DFT results

When Re on Mo's site beside an adatom of H in free-standing monolayer 2H-MoS2 is calculated with HSE06 (remark: a hybrid suits the metal reservoir poorly; a lower bound, as the guest's own compounds aren't counted; not checked against measurements), the neutral defect formation energy under Mo-rich conditions, with Re referenced to hcp Re and H to H<sub>2</sub> gas is 2.64 eV and the neutral defect formation energy under S-rich conditions, with Re referenced to hcp Re and H to H<sub>2</sub> gas is -0.28 eV.
When Cr_Mo in free-standing monolayer 2H-MoSe<sub>2</sub> is calculated with HSE06 (remark: a hybrid suits the metal reservoir poorly; not checked against measurements), the ΔH<sub>f</sub> of the neutral defect from bcc Cr and bcc Mo is 1.50 eV.